Computed values

PBE+D3 predicts that SrBiSbO6 (space group P312) (at 10 GPa) (remark: doubtful) has a hole conductivity effective mass (directional harmonic mean) of 2.999 m_0.
r²SCAN predicts that CdZn3Se2Te2 (space group Pm) (-2.4% isotropic strain within the (001) plane) (remark: doubtful) has a hole conductivity effective mass (directional harmonic mean) of 0.497 m_0.
PBE gives Ga4AlAs5 (space group R3m) a hole conductivity effective mass (directional harmonic mean) of 0.065 m_0.
r²SCAN gives Cu4In3AlO8 (space group P2/m) (-1% [001] uniaxial strain) (remark: doubtful) a hole conductivity effective mass (directional harmonic mean) of 3.158 m_0.
PBEsol gives YSc2In3N6 (space group P3m1) a hole conductivity effective mass (directional harmonic mean) of 0.430 m_0.
PBE predicts that spinel CdAl2O4 (remark: doubtful) has a hole conductivity effective mass (directional harmonic mean) of 0.732 m_0.
PBEsol gives MnTiO3 (space group R3c) (remark: doubtful) a hole conductivity effective mass (directional harmonic mean) of 4.332 m_0.
PBEsol predicts that ZnIn2O4 (space group Pnma) (-1.2% uniaxial strain along [100]) has a hole conductivity effective mass (directional harmonic mean) of 1.675 m_0, a strain energy of 1.009 meV atom⁻¹ and a uniaxial stress (tension positive) of -2.013 GPa.